First-principles data

GGA-PBEsol predicts that wurtzite GaN co-doped with Be (8.33% of cation sites) and Zr (8.33% of cation sites) (zero stress, single Ga<sub>40</sub>Be<sub>4</sub>Zr<sub>4</sub>N<sub>48</sub> SQS, monodomain state) (remark: the same calculation in r2SCAN+rVV10 missed its lab check) has a piezoelectric coefficient d<sub>33</sub> of 4.4 pm/V, a piezoelectric coefficient d<sub>31</sub> of -2.0 pm/V, a piezoelectric coefficient d<sub>15</sub> of -3.4 pm/V and a piezoelectric strain coefficient d33,f of a laterally clamped film, along c of 3.09 pm/V.
RPBE-D3//r2SCAN+rVV10 predicts that AlMe3 adsorbed on bare In0.5Ga0.5As(110) (coverage 0.69 per nm², intact) (remark: the same calculation in r2SCAN+rVV10 missed its lab check; the alloy is an ordered stand-in) has an adsorption energy relative to ½ Al2Me6 of -0.57 eV.
DD-PBE0 on HSE06 geometries predicts that N<sub>C</sub>–O<sub>i</sub> in 4H-silicon carbide [P6<sub>3</sub>mc] (4H polytype, charge 0, spin 1/2, on the quasi-cubic site of C, about Cs symmetry, nucleus: Si with 4 C at 1.88 to 1.89 Å, 2.71 Å from the atom with the most spin, mean of 2 alike) (remark: this charge is never the stable one; the isotropic part lacks core polarization) has a Fermi-contact hyperfine coupling a for silicon-29 of -21.7 MHz and an A<sub>dip</sub>(²⁹Si) (A∥ = A<sub>iso</sub> + 2A_dip) of -0.84 MHz.
r2SCAN+rVV10 predicts that a C atom (bonded to 2 C and O, and to Ti of the surface) of intact adsorbed acetylacetone (enol) on bare, unpassivated (100) TiN (surface coverage 0.86 nm⁻²) has a smallest bond length d(C–C) of 1.48 Å, a longest C–C bond of 1.52 Å, a r(C-O) of 1.49 Å, a C–Ti(surf) bond length of 2.27 Å and a vertical position with respect to the top non-H surface atom prior to adsorption of 2.1 Å.
r2SCAN on r2SCAN+rVV10 geometries gives an S atom (in F3S; bonded to 3 F, and to O of the surface) of reacted SF6 (split into F3S (on O) and 3 × F (on Mo)) on Mo(110)-(2×1)-O (θ = 1/2, 3-fold hollow sites) (surface coverage 0.89 nm⁻²) (remark: other products may be lower) a net Bader charge of the sulfur atom in the ground state of 2.52 e, a net Bader charge of the core-ionized sulfur atom, core-hole charge included of 1.80 e and a number of electrons gained by the adsorbate on core-hole formation from Bader analysis, which overestimates the charge transfer of 1.13.
r2SCAN-D4//ωB97X-D3(BJ) predicts that the gas-phase ion-pair formation e⁻ + ZrCl2(OMe) → ZrCl(OMe)⁺ + Cl⁻ + e⁻ (remark: not checked against measurements) has a reaction threshold energy from thermochemistry at 0 K of 8.23 eV.
B2GP-PLYP-D3(BJ)//ωB97X-D3(BJ) predicts that the gas-phase DI channel e⁻ + ZnBrI → 2e⁻ + ZnBr⁺ + I (remark: not checked against measurements) has a reaction threshold energy from thermochemistry at 0 K of 11.86 eV.
HSE06 on r2SCAN+rVV10 geometries gives zinc blende Ga0.75Sc0.25N with Y on 16.7% of the cation sites (stress-free, one quasi-random Ga28Sc12Y8N48 cell) (remark: not checked against measurements) a VBM relative to wurtzite, aligned at the anions of -0.07 eV and a conduction band edge position relative to the wurtzite conduction band edge, aligned at the anions of -0.14 eV.
optB88-vdW//rev-vdW-DF2 gives CH3C(C)CH adsorbed on Ru(10-11) (remark: the same calculation in rev-vdW-DF2 missed its lab check) a formation energy w.r.t. CH<sub>4</sub>(g) + H<sub>2</sub>(g) of 2.64 eV.
r2SCAN+rVV10//rev-vdW-DF2 gives the reaction Ni(CH3CH(CH3)NC(CH2)NCH(CH3)CH3)(iPr-amd)* → Ni(iPr-amd)* + CH3CH(CH3)NC(CH2)NCH(CH3)CH3* on Si-terminated NiSi2(111) (iPr-amd: N,N'-diisopropylacetamidinate) (remark: this method puts whole depositions too far uphill) a Δ<sub>r</sub>E for separately adsorbed species of -1.52 eV.
ωB97M-V//ωB97X-D3(BJ) gives the electron-induced heterolytic cleavage SnFBr<sub>3</sub> → SnBr<sub>3</sub>⁺ + F⁻ in the gas phase (remark: not checked against measurements) a reaction threshold energy from thermochemistry at 0 K of 9.46 eV.
RPBE + transition-state theory with a kT/h prefactor predicts that a threefold-coordinated Ga atom with one dangling bond and three N neighbours, near the interface between SiO<sub>2</sub> and the polar faces of GaN (0.7 Å into the GaN from interface 1, the Ga face, (0001), of GaN against SiO2, total charge 0, reaction: Ga• + H2O → Ga-OH + H) (remark: one path at one site in one model; the released atom ends up bonded, not free; more than one step, with one saddle converged; not checked against measurements) has a log10 of the ZPE-corrected forward rate constant in s⁻¹ at 125 °C of -5.0 and a log10 of the ZPE-corrected forward rate constant in s⁻¹ at 400 °C of 2.6.